{"compound": "interstitial oxygen near the interface between amorphous Al₂O₃ and bixbyite In₂O₃(001)", "system": "2.7 Å from interface 2 inside amorphous Al₂O₃, coordinated by 1 Al + 1 In + 1 O in the +2 charge state and by 2 Al + 2 In in the -2 state", "method": "DFT-HSE06", "remark": "one site in one model; a metastable level; includes a wider rearrangement of the stack; the defect moves or rebonds away from this site; not converged with the cell's size; its depth differs with its charge; this method missed its lab check", "E(-1/-2) − EV in bixbyite In₂O₃ [eV]": 2.57, "transition level below conduction band of bixbyite In2O3 (-1/-2) [eV]": 0.03, "(-1/-2) charge transition level above the a-Al₂O₃ VBM [eV]": 2.22, "depth of the (-1/-2) defect level below the conduction band edge of amorphous Al₂O₃ [eV]": 3.22}